GaAlAsSb [R3m], (11-20) surface, 4.1 Å film by PBE (remark: doubtful: it includes the strain energy of another functional's geometry) => E_surf 0.42 J/m^2
IrCoCu2Al4 [P4mm], Ge substituting for Al (next to 4 Cu and 4 Ir), 25% Ge by PBE => N(E) within ~0.4 eV of EF 0.382 states/eV per atom, degree of spin polarisation around EF 0.42 %, total magnetic moment per cell 0.325 μB, largest atomic spin magnetic moment 0.468 μB
ordered In₀.₇₅Ga₀.₂₅Te₀.₂₅Se₀.₇₅ [P3m1, no. 156], neutral In on the Ga site (InGa), 32-atom cell, from the pure elements by r2SCAN+D4 => ΔEf 0.05 eV
Y-Pt-Pd-Bi compound Y₂PtPdBi₂ [R3m, no. 160], (112̄0) surface plane, 9.4 Å film by PBEsol => VBM depth below vacuum 3.62 eV
bismuth selenide [Pnma, no. 62], neutral F interstitial (Fᵢ), 40-atom cell by PBE+D3(BJ) => computed largest energy gap near the Fermi level 0.945 eV, computed E_gap (HOMO-LUMO) 0.000 eV [observed: undoped Bi2Se3 (phase not stated): band gap = 0.3 eV (approximate value)]
AgSbBr₄ [P2/m, no. 10], atomically thin sheet, 3 layers by PBE+D3(BJ) => hole eff. mass (directional harmonic avg.) 1.480 m0
2H-tin disulfide [P3̄m1, no. 164], atomically thin sheet, 1 layer by MACE-MPA-0+D3(BJ) (machine-learned potential) => energy of cleavage 0.37 J/m^2
Te11Se [C2] by PBE+D3 (remark: doubtful: it includes the strain energy of another functional's geometry) => mixing enthalpy (reference states: Te and Se, both in space group P3121) -1.653 meV atom⁻¹
1T-titanium diselenide, neutral F interstitial (Fᵢ), 27-atom cell by LDA => N(E) within ~0.4 eV of EF 0.298 states/eV per atom
chromium thiophosphate [C2/m, no. 12], atomically thin sheet, 2 layers by LDA => largest atomic spin magnetic moment 2.600 μB, hole eff. mass (directional harmonic avg.) 0.887 m0
In2Ga3Sb5 [Imm2] by PBEsol => K0 47 GPa
hcp nickel, substitutional Cu (CuNi), 4.17% Cu by r²SCAN => N(E) within ~0.4 eV of EF 1.400 states/eV per atom, degree of spin polarisation around EF -78.18 %, total magnetic moment per cell 16.15 μB, largest atomic spin magnetic moment 0.785 μB
half-Heusler LuPtBi, (110) surface plane, 9.2 Å film by PBE => VBM depth below vacuum 3.66 eV
Y-Sc-Cu compound YScCu₂ [P4/mmm, no. 123] by PBE => K0 77 GPa
2H-gallium arsenide, (101̄0) surface plane, 10.4 Å film by PBE => electron affinity (EA) 3.89 eV [observed: GaAs (F-43m): electron affinity = 4.07 eV (300 K)]
ScGa2AlN4 [P3m1], Zr substituting for Sc, 1 in 4 by PBE => unit cell dimension a 3.273 Å, lattice parameter c 10.60 Å, average distance from the impurity site to the 4 nearest atoms 2.071 Å, ΔV/V (per-atom volumes) 0.850 %
bismuth arsenide (Bi₃As₅) [R3m, no. 160] by PBEsol => N(E) within ~0.4 eV of EF 0.214 states/eV per atom, mixing enthalpy (reference states: Bi and As, both in space group R3̄m) 12.39 meV atom⁻¹
ordered Zr₀.₄Ti₀.₆N [C2/m, no. 12] by r2SCAN+rVV10 => N(E) within ~0.4 eV of EF 0.401 states/eV per atom
coloradoite (mercury telluride), (110) surface plane, 14.1 Å film by RPBE+D3(BJ) (remark: doubtful: it includes the strain energy of another functional's geometry) => E_surf 0.44 J/m^2
ordered Sn₀.₂₅Si₀.₇₅O₂ [C2, no. 5] by PBEsol => unit cell dimension a 7.207 Å, lattice parameter b 7.167 Å, lattice parameter c 7.232 Å, calculated density 2.943 g cm⁻³, mean nearest-neighbour distance 1.650 Å, angle between the a and c axes of the conventional cell 90.40 deg
palladium platinum chloride (PdPtCl₄), atomically thin sheet by SevenNet-0 (machine-learned potential) (remark: doubtful: it relaxed to a cell whose proportions differ from the given one's by over 8%) => ΔHf -0.48 eV per atom
anatase-type SnO2 [I41/amd], (001) surface, 10.4 Å film by PBE => workfunction 6.36 eV [observed: SnO2 (P42/mnm): work function = 4.9 eV]
yttrium pyrogermanate [C2/m, no. 12] by PBEsol => calculated density 4.694 g cm⁻³, mean nearest-neighbour distance 1.842 Å, unit cell dimension a 6.964 Å, lattice parameter b 9.118 Å, lattice parameter c 4.958 Å, angle between the a and c axes of the conventional cell 102.1 deg
ordered MgGe₀.₅Si₀.₅N₂ [Pc, no. 7], O replacing N (ON) (site 2 of 4), 1 in 16 by MACE-MPA-0 (machine-learned potential) => substitution energy -2.35 eV